{"compound": "an O vacancy near the interface of Si4O5N2 on Si(001)", "system": "4.7 Å into the amorphous Si4O5N2 from interface 1, total charge 0, reaction: among the atoms of Si-Si + a free H atom, a step that forms Si-H", "method": "LC-ωPBE", "remark": "one path at one site in one model; not checked against measurements", "energy of the final state relative to the neutral site alone and a free H atom [eV]": -3.37}
{"compound": "non-defective Si–O linkage near the a-SiO2/a-InGaZnO4 heterointerface (model 2)", "system": "2.1 Å into the amorphous SiO2 from interface 1, total charge 0, reaction: Si-O + a free H atom → Si• + H-O", "method": "LC-ωPBE", "remark": "one path at one site in one model; an end point may not be fully relaxed; the path dips below its end; not checked against measurements", "energy of the final state relative to the neutral site alone and a free H atom [eV]": 0.55}